{"compound": "freestanding (011)-oriented HfO2 thin film 8 cation layers thick, cut from the ferroelectric orthorhombic Pca2_1 phase", "system": "polar axis c, with 4 H2O taken up on each face and 1 × (H⁺ taken off on the positive face and H⁺ added on the negative face) per 37 Å² cell", "method": "r2SCAN+rVV10", "remark": "not checked against measurements", "layer-resolved ECoN, cation layer 7 from the positive (P+) polar surface": 6.8, "layer-resolved ECoN, cation layer 8 from the positive (P+) polar surface": 6.6}
{"compound": "ZnInGaO4", "space_group": "R3m", "system": "Cr on Zn's site, ordered model, charge +2, 2 unpaired electrons, no free-carrier scattering, 1e20 defects/cm³", "method": "r2SCAN + T-matrix and Boltzmann transport", "remark": "this method missed its lab check on dopants that give free carriers; the defect's scattering is probably a little low; leaves out scattering by the defect's spin or reorientation; the real, disordered material conducts heat much less well", "phonon thermal conductivity normal to the c-axis at room temperature [W/(m K)]": 22.9, "lattice contribution to the thermal conductivity in the c direction at room temperature [W/(m K)]": 17.3}
{"compound": "amorphous SiO2 with a surface OH concentration of 4.1 per nm²", "system": "reaction O-H* + SiHCl3 → O-SiHCl2* + HCl (first ligand exchange), 1.45 nm² cell", "method": "transition-state theory on HSE06-D3(BJ)//r2SCAN+rVV10", "remark": "r2SCAN+rVV10 missed its lab check on barriers; one patch of a glass that a learned potential made", "log10[k(300 °C)/s⁻¹], starting from the adsorbed state": 2.2, "log10[k(400 °C)/s⁻¹], starting from the adsorbed state": 3.6}
{"compound": "bare Ru(0001) slab", "system": "Si atom (in BrSi; bonded to Br, and to 3 Ru of the surface) of reacted SiBr4 (split into BrSi (on Ru) and 3 × Br (on Ru)), coverage 0.99 per nm²", "method": "r2SCAN on r2SCAN+rVV10 geometries", "remark": "other products may be lower", "ground-state partial charge on Si from Bader analysis [e]": 1.11, "final-state partial charge on Si from Bader analysis, including the charge of the core hole [e]": 0.14, "extra electrons in the adsorbate's Bader volumes with the core hole relative to the ground state (overestimate of charge transfer)": 1.65}
{"compound": "amorphous HfSiO4 network", "system": "reaction Hf-O + H2O → Hf-OH + H-O of one molecule with one Hf-O bond, at one 2.24 Å bond picked as typical, with the attacked Hf bonded to 6 O, and the leaving O to 1 Si and 2 Hf at angles of 104° and 127° to the bond", "method": "r2SCAN on r2SCAN+rVV10 geometries", "remark": "barely checked against measurements; a learned potential made the glass; other bonds change too; probably about 0.2 eV too low, to judge by coupled cluster on molecules; the search is unsure in glasses with a metal; includes the molecule's move from another atom, where it may react more easily; the attacked bond doesn't fully break", "energy barrier relative to the most stable pre-reaction complex at the bond [eV]": 1.13}
{"compound": "Σ51 (117)[1-10] symmetric tilt grain boundary in bcc Mo", "method": "RPBE", "remark": "the same calculation in r2SCAN missed its lab check", "EGB [J/m2]": 1.895}
{"compound": "Si", "system": "Te on a lattice site, charge +1, 1 unpaired electron, no free-carrier scattering", "method": "PBEsol (partly with r2SCAN force constants) + T-matrix and Boltzmann transport", "remark": "the same calculation in r2SCAN missed its lab check on dopants that give free carriers; leaves out scattering by the defect's spin or reorientation; from a small supercell, whose images affect the defect strongly; sensitive to a small gap between the defect's levels", "lattice thermal conductivity at room temperature for a defect concentration of 1 × 10¹⁷ cm⁻³ [W/(m K)]": 130, "phonon heat conductivity for 1 × 10¹⁸ defects per cubic centimetre at room temperature [W/(m K)]": 124, "phonon contribution to the thermal conductivity at room temperature with 1 × 10¹⁹ defects per cm³ [W/(m K)]": 101, "lattice thermal conductivity κL (300 K, 1e20 defects/cm³) [W/(m K)]": 53.7}
{"compound": "gas-phase abstraction Co(tmeda)Cl2 + SiH3 → Co(tmeda)Cl + SiH3Cl", "system": "tmeda: tetramethylethylenediamine", "method": "PBE0-D3(BJ)//ωB97X-D3(BJ)", "remark": "the same calculation in ωB97M-V missed its lab check on activation energies; the saddle lies below the separated products", "TS enthalpy relative to isolated reactants (triplet surface, T = 298 K) [kJ/mol]": -62.5}
{"compound": "amorphous In-Ga-Zn oxide (In:Ga:Zn = 2:2:1)", "system": "O atom (bonded to 2 In, 1 Ga and 1 Zn; to 1 In, 1 Ga and 1 Zn without the defect; 3.24 Å from the defect) at interstitial H (charge -1; as a hydroxyl; nearest metals Ga at 2.4 Å, In at 2.6 Å, In at 2.7 Å, In at 3.2 Å and In at 3.2 Å)", "method": "r2SCAN", "remark": "such values missed their lab check; a learned potential made the glass; metals trap two of the electrons, and in HSE06 such forms are almost never as stable as charge +1; includes a lasting rearrangement of the glass", "¹⁷O C_Q [MHz]": 2.80, "quadrupole asymmetry parameter η": 0.50}
{"compound": "reaction Ir(EtCp)(chd)(g) + 9/4 (CH3)3CNH2(g) → Ir(s) + 79/8 C2H4(g) + 9/4 HCN(g)", "system": "chd: 1,3-cyclohexadiene", "method": "r2SCAN+rVV10//rev-vdW-DF2", "remark": "this method missed its lab check, putting depositions too far uphill", "reaction energy without zero-point or thermal corrections [eV]": 11.41, "ΔG at 200 °C with each gas at 1 bar [eV]": 3.34, "ΔG at 300 °C with each gas at 1 bar [eV]": 1.85, "ΔG at 400 °C with each gas at 1 bar [eV]": 0.38}